crystal	space group	method	bulk modulus B [GPa]	expt.
SrTl	Pm-3m	PBE	25	-
GaAlAs<sub>2</sub>	P3m1	r2SCAN+D4	77	-
Pd2HgNiO4	C2/m	MACE-MPA-0 (machine-learned potential)	81	-
Mg<sub>2</sub>Pb (magnesium plumbide)	Fm-3m	AM05	41	bulk modulus = 38.6 GPa (Voigt average from measured stiffnesses)